Calculated properties

crystal, system, functional, remark, ¹⁷O NMR quadrupolar coupling parameter C_Q [MHz]
amorphous InGaZnO4 generated with a cooling rate of 3 K/ps, "O atom (bonded to 1 In, 2 Ga and 1 Zn; 2.71 Å from the defect) at an O vacancy (charge 0; the missing O was bonded to 3 In and 1 Zn; nearest metals In at 1.4 Å, In at 2.0 Å, In at 2.7 Å, Zn at 2.7 Å and Ga at 3.1 Å)", LAK on r²SCAN geometries, such values missed their lab check; a learned potential made the glass; it may ionize in a larger cell, 2.89